First-principles data

Calculations on the unimolecular gas-phase decomposition of RuF(CO)4 to RuF(CO)3 + CO with PBE0-D3(BJ)//ωB97X-D3(BJ) (remark: not checked against measurements) yield a 0 K bond dissociation energy of 1.08 eV.
Calculations on wurtzite AlN with B on 4.17% of the cation sites ((0001) film at +3% biaxial strain, one quasi-random Al46B2N48 cell) with r2SCAN meta-GGA (remark: not checked against measurements) yield a longitudinal wave velocity along the c axis at constant electric displacement of 10.57 km s⁻¹.